{"formula": "Ba4CaSe5", "sg": "R-3m", "xc": "PBEsol", "remark": "without LO-TO splitting", "highest zone-center phonon [cm-1]": 213}
{"formula": "Ca2La2Ag2SeS5", "sg": "Cm", "xc": "r²SCAN", "remark": "without LO-TO splitting", "highest zone-center phonon [cm-1]": 292}
{"formula": "NbRhSi", "sg": "F-43m", "xc": "LDA", "remark": "without LO-TO splitting", "highest zone-center phonon [cm-1]": 298}
{"formula": "GaAl3BAs5", "sg": "R3m", "case": "-0.75% (0001) biaxial strain", "xc": "PET-OMat-S (machine-learned potential)", "remark": "without LO-TO splitting", "highest zone-center phonon [cm-1]": 622}